Computed values

r²SCAN+rVV10 run on RbHIBr (Ima2) finished: magnetic moment = 0.00 μ_B/atom
r²SCAN+rVV10 run on magnesium tungstate (MgWO₄) (Pbcn) finished: magnetic moment = 0.00 μ_B/atom
optB86b-vdW run on TeIBr (Pnma) finished: magnetic moment = 0.00 μ_B/atom
r2SCAN run on InHI₂ (Immm) finished: magnetic moment = 0.00 μ_B/atom
rev-vdW-DF2 run on AuSe6Br2 (P-1) finished: magnetic moment = 0.00 μ_B/atom
r2SCAN run on Sc₂Ni₂Sn (P4/mbm) finished: magnetic moment = 0.00 μ_B/atom
r²SCAN+rVV10 run on ordered K₀.₅Li₀.₅BeF₃ (P4₂/nnm) finished: magnetic moment = 0.00 μ_B/atom
r2SCAN run on LiMnSe₂ (P3m1) finished: magnetic moment = 1.00 μ_B/atom
r²SCAN+rVV10 run on Cs₂SnAs₂ (Ibam) finished: magnetic moment = 0.00 μ_B/atom
r2SCAN run on NaCu₂VO₄ (I4̄2m) finished: magnetic moment = 0.00 μ_B/atom
r2SCAN run on LiYO₂ (P4̄n2) finished: magnetic moment = 0.00 μ_B/atom
r²SCAN+rVV10 run on ordered Cs₀.₅Rb₀.₅F (Fm3̄m) finished: magnetic moment = 0.00 μ_B/atom